DFT results

At the r2SCAN+rVV10 level, polar orthorhombic (Pca21) HfO$_{2}$ with Mg on 3.12% of the cation sites and compensating vacancies on 1.56% of the O sites (fully relaxed at zero stress, one Hf$_{31}$MgO$_{63}$ special quasirandom structure, uniform switching path that exchanges the polar and spacer layers) (remark: this method missed its lab check; another path to the same state is lower; real films switch at far lower fields) shows an intrinsic switching field from the maximum slope of the energy path, forward of 18.2 MV/cm and a homogeneous-switching coercive field from the path's steepest slope, backward of 15.7 MV/cm.

At the HSE06 hybrid DFT level, an O self-interstitial paired with a P dopant on a Si site in alpha-quartz SiO$_{2}$ (charge 0, spin 1/2, about C2 symmetry, nucleus: O with 1 Si at 1.61 Å and 1 P at 1.65 Å, 2.14 Å from the atom with the most spin, mean of 2 alike) shows a local p-channel spin population (PAW-sphere projection) of 0.102 electrons.

At the DFT-LDA level, wurtzite ZnO with Mg on 41.7% of the cation sites (stress-free, one quasi-random Zn28Mg20O48 cell) (remark: the same calculation in HSE06 missed its lab check) shows a computed E$_{gap}$ (counting any defect levels) of 1.77 eV.

According to PBEsol ΔSCF on HSE06 geometries, a Zn atom (bonded to 3 O at 1.91 to 2.01 Å and 1 N at 2.07 Å; bonded to the added N; 1.4 Å into the amorphous In3GaZn2O8 from the interface) at N on O's site with added H (charge 0; 2.4 Å into the amorphous In3GaZn2O8 from the interface) in a stack of amorphous HfO$_{2}$ on an amorphous In$_{3}$GaZn$_{2}$O$_{8}$ substrate (remark: atoms' shifts narrowly missed their lab check; one small model of the interface; a lower structure may be missing) has a Zn 2p chemical shift relative to the same atom in the absence of the defect of 0.15 eV, an initial-state contribution to the Zn 2p core-level shift relative to the same atom without the defect of 0.33 eV and a final-state term of ΔE$_{B}$(Zn 2p) relative to the same atom in the defect-free model of -0.18 eV.